Computed values

We ran DFT (r2SCAN) on potassium at an interstitial site in wurtzite BeO (remark: the guest may have taken a host atom's site; this charge state isn't settled; may be far off, from a poor partition) and found that its Bader charge of the K atom (defect charge -3) is 0.67 e.